| formula | case | method | remark | result |
|---|---|---|---|---|
| amorphous phase of In-Ga-Zn-O with 10:1:1 cation stoichiometry | In atom (bonded to 5 O; 2.87 Å from the defect) at an O vacancy (charge 0; the missing O was bonded to 3 In and 1 Zn; nearest metals In at 2.1 Å, In at 2.1 Å, Zn at 2.6 Å, In at 2.9 Å and Zn at 3.7 Å) | DFT (r2SCAN) | such values missed their lab check, which had only other elements; a learned potential made the glass | quadrupole coupling C_Q of ¹¹⁵In -362 MHz; field-gradient asymmetry η 0.53 |
| amorphous indium zinc oxide with an atomic In:Zn ratio of 2:1 | In atom (bonded to 6 O at 2.10 to 2.32 Å), pristine, quenched model 7 | DFT (r2SCAN) | such values missed their lab check, which had only other elements; a learned potential made the glass; the sign means little, as η is near 1 | quadrupole coupling C_Q of ¹¹⁵In -160 MHz; field-gradient asymmetry η 0.91 |
| amorphous indium gallium oxide with an atomic In:Ga ratio of 2:1 | In atom (bonded to 6 O; 2.63 Å from the defect) at interstitial H (charge +1; as a hydroxyl; nearest metals Ga at 2.4 Å, In at 2.6 Å, Ga at 2.7 Å, In at 2.7 Å and Ga at 2.8 Å) | DFT (r2SCAN) | such values missed their lab check, which had only other elements; a learned potential made the glass | quadrupole coupling C_Q of ¹¹⁵In 177 MHz; field-gradient asymmetry η 0.43 |
| amorphous indium zinc oxide with an atomic In:Zn ratio of 5:1 | In atom (bonded to 6 O; 3.28 Å from the defect) at interstitial H (charge +1; as a hydroxyl; nearest metals Zn at 2.3 Å, Zn at 2.3 Å, In at 2.5 Å, In at 2.6 Å and In at 2.7 Å) | HSE06 on r2SCAN geometries | such values missed their lab check, which had only other elements; a learned potential made the glass | quadrupole coupling C_Q of ¹¹⁵In -156 MHz |
| amorphous phase of In-Ga-Zn-O with 3:1:1 cation stoichiometry | In atom (neighbours O at 2.07, 2.08, 2.10, 2.13 and 2.23 Å; nearest metal Zn at 3.05 Å; 2.74 Å from the defect) at interstitial H (charge +1; as a hydroxyl; nearest metals In at 2.6 Å, Ga at 2.7 Å, In at 2.7 Å, In at 2.9 Å and In at 3.0 Å) | DFT (r2SCAN) | such values missed their lab check, which had only other elements; a learned potential made the glass | quadrupole coupling C_Q of ¹¹⁵In -231 MHz; field-gradient asymmetry η 0.66 |